Formula; Space group; System; Functional; Average nearest-neighbor distance [Å]; Thickness between the outermost atoms [Å]; Cell length a [Å]
AlBiS₃; P3m1, no. 156; 2D form, 1 layer; PBE+D3(BJ); 2.423; 6.489; 3.823